First-principles data

Task: estimate the rev-vdW-DF2 result for MoO$_{2}$Cl$_{2}$ on the Mo/Si-terminated (110) surface of tetragonal MoSi$_{2}$.
Answer: longest molybdenum-oxygen bond length in the adsorbate 1.92 angstrom

Task: estimate the rev-vdW-DF2 result for MoO$_{2}$I adspecies on the Si termination of Mo$_{5}$Si$_{3}$(110).
Answer: longest molybdenum-oxygen bond length in the adsorbate 2.10 angstrom